First-principles data

According to rev-vdW-DF2//r2SCAN+rVV10, the reaction Ge2H6 → GeH2(GeH3)* + H* on bare Si0.5Ge0.5(100), with buckled dimers (p(2×2)) (1.22 nm² cell) (remark: r2SCAN+rVV10 missed its lab check on barriers; a lower path may exist; one random arrangement of the alloy) has an activation barrier from the adsorbed state of 0.27 eV and an energy of the transition state with respect to the separated reactants of -0.32 eV.

At the r2SCAN+rVV10 level, the reaction O-HfCl(OH)2* + H2O → O-Hf(OH)3* + HCl (co-reactant's ligand exchange; following O-H* + HfCl4 → O-HfCl3* + HCl and then O-HfCl3* + H2O → O-HfCl2(OH)* + HCl and then O-HfCl2(OH)* + H2O → O-HfCl(OH)2* + HCl; the grafted Hf is bonded to one O and one OH of the surface) on alpha-cristobalite SiO2 (101) surface, single silanol coverage 4.9 /nm² (1.63 nm² simulation cell) (remark: the saddle may be that of another motion) shows a R(H-Cl) in the transition-state geometry, new bond of 1.34 Å, a R(Hf-O) in the transition-state geometry, new bond of 1.98 Å, a R(O-H) in the transition-state geometry, bond broken of 1.60 Å, a R(Hf-Cl) in the transition-state geometry, bond broken of 3.66 Å and a lower-bound estimate of the transition structure's imaginary frequency of 27 cm-1.

According to B2GP-PLYP-D3(BJ)//ωB97X-D3(BJ), gaseous SH(NEtMe) (name: (ethylmethylamido)hydridosulfur) (remark: not checked against measurements) has a vertical ionization energy of 8.99 eV, an adiabatic ionisation potential (AIP) of 7.60 eV, an electron affinity (adiabatic, anion in loosely held pieces) of 0.13 eV and a VDE of the anionic complex of weakly interacting fragments of 2.56 eV.

According to r2SCAN+rVV10, the polar Pca2₁ phase of ZrO2 with 3.12 cat.% Mg and 6.25 cat.% Ta (0 GPa, Zr29Ta2MgO64 quasirandom supercell, single configuration, single domain, 1-axis on the long axis, 3-axis on the polarization vector as defined from cubic fluorite) (remark: not checked against measurements) has an elastic modulus C11 of 364 GPa, an elastic modulus C22 of 383 GPa, an elastic modulus C33 of 371 GPa, an elastic modulus C23 of 123 GPa, an elastic modulus C13 of 104 GPa and an elastic modulus C12 of 140 GPa.

At the optB88-vdW//rev-vdW-DF2 level, the reaction of Ti(N(CH3)2)2Cl2* with AlH3* to give Ti(N(CH3)2)2Cl* and AlH3Cl* on Al-terminated γ-TiAl(110) (remark: this method puts whole depositions too far uphill; a bond is so stretched that an adsorbate may be little more than its pieces) shows a ΔE_rxn (species adsorbed separately) of -0.35 eV.

According to r²SCAN, As on O's site in wurtzite ZnO [P63mc] (charge -1) has an avg. Bader charge (4 Zn sites, 2.3 Å from defect center) of 1.04 e, a q_Bader(Zn) for one atom 3.1 Å from the defect center of 1.28 e and an avg. Bader charge (10 O sites, 3.4 Å from defect center) of -1.27 e.

At the harmonic transition-state theory on r2SCAN+rVV10//rev-vdW-DF2 level, the reaction N2* → 2 N* on Si-terminated C54-TiSi2(111) (remark: the same calculation in rev-vdW-DF2 missed its lab check on barriers) shows a 200 °C forward rate constant, log10(k/s⁻¹) of 3.9, a 300 °C forward rate constant, log10(k/s⁻¹) of 5.2, a 400 °C forward rate constant, log10(k/s⁻¹) of 6.2, a log10 of the reverse rate constant in s⁻¹ at 300 °C, per site at unit coverages of -12.7 and a log10 of the probability of reaction per surface impingement from the gas at 300 °C of -7.6.

According to r2SCAN+rVV10, a single In atom on free-standing 1L 1H-MoS2 with one S vacancy in the upper face at ε = +4% (biaxial tension) (remark: this method missed its lab check) has an E_bind at the most favourable binding site, free-atom reference, positive when bound of 2.95 eV, a saddle-point energy for permeation relative to the free atom of 1.60 eV, an E_f at the lowest-energy site (μ_In = bulk In) of -0.31 eV and a relative energy of the pass-through transition state (zero: In atom in its bulk) of 4.25 eV.